Calculations on CrMnO₆Se (space group P2₁2₁2, No. 18) with r²SCAN+U+rVV10 yield an energy barrier for interlayer sliding of 15.78 meV/Å^2 and an interlayer sliding barrier (at the harder gap if there are two) of 15.78 meV/Å^2.

With r²SCAN+rVV10, we obtain for sodium hexabromorhenate(IV) (space group R3̄, No. 148) an energy barrier for interlayer sliding of 2.66 meV/Å^2 and an interlayer sliding barrier (at the harder gap if there are two) of 2.66 meV/Å^2.

With DFT-r2SCAN, we obtain for Br₄ORbW (space group C2/m, No. 12) an energy barrier for interlayer sliding of 1.74 meV/Å^2 and an interlayer sliding barrier (at the harder gap if there are two) of 1.74 meV/Å^2.

With r²SCAN+D4, we obtain for silicon monoselenide (space group Cmc2₁, No. 36) an energy barrier for interlayer sliding of 4.40 meV/Å^2.

With r²SCAN+rVV10, we obtain for STe₂Y (space group Cmcm, No. 63) an energy barrier for interlayer sliding of 4.43 meV/Å^2 and an interlayer sliding barrier (at the harder gap if there are two) of 4.43 meV/Å^2.

With optB86b-vdW, we obtain for 3R-niobium disulphide an energy barrier for interlayer sliding of 1.37 meV/Å^2 and an interlayer sliding barrier (at the harder gap if there are two) of 1.37 meV/Å^2.

Calculations on NbTe5 (space group P21/m) with r²SCAN+D4 yield an energy barrier for interlayer sliding of 3.93 meV/Å^2 and an interlayer sliding barrier (at the harder gap if there are two) of 3.93 meV/Å^2.

Calculations on Hf₃Se₂ (space group I4/mmm, No. 139) with r²SCAN+rVV10 yield an energy barrier for interlayer sliding of 10.02 meV/Å^2 and an interlayer sliding barrier (at the harder gap if there are two) of 10.02 meV/Å^2.

With vdW-DF-cx, we obtain for Zr2PSe2 (space group R-3m) an energy barrier for interlayer sliding of 3.65 meV/Å^2 and an interlayer sliding barrier (at the harder gap if there are two) of 3.65 meV/Å^2.

Calculations on PdTe₄ (space group Pmna, No. 53) with r²SCAN+rVV10 yield an energy barrier for interlayer sliding of 4.77 meV/Å^2 and an interlayer sliding barrier (at the harder gap if there are two) of 4.77 meV/Å^2.

With r²SCAN+rVV10, we obtain for Mg2TiN2 (space group P-3m1) an energy barrier for interlayer sliding of 4.19 meV/Å^2 and an interlayer sliding barrier (at the harder gap if there are two) of 4.19 meV/Å^2.

With r²SCAN+rVV10, we obtain for Co2Se2ICl (space group Pmm2) an energy barrier for interlayer sliding of 6.39 meV/Å^2 and an interlayer sliding barrier (at the harder gap if there are two) of 6.39 meV/Å^2.

With r²SCAN+rVV10, we obtain for CrS2 (space group P-3m1) an energy barrier for interlayer sliding of 7.45 meV/Å^2 and an interlayer sliding barrier (at the harder gap if there are two) of 7.45 meV/Å^2.

With r²SCAN+rVV10, we obtain for GdISe (space group Pmmn, No. 59) an energy barrier for interlayer sliding of 4.97 meV/Å^2 and an interlayer sliding barrier (at the harder gap if there are two) of 4.97 meV/Å^2.

Calculations on FeSe₃Ta (space group P2₁/m, No. 11) with r²SCAN+rVV10 yield an energy barrier for interlayer sliding of 3.25 meV/Å^2.

With r²SCAN+rVV10, we obtain for BaCu (space group P63/mmc) an energy barrier for interlayer sliding of 0.82 meV/Å^2 and an interlayer sliding barrier (at the harder gap if there are two) of 0.82 meV/Å^2.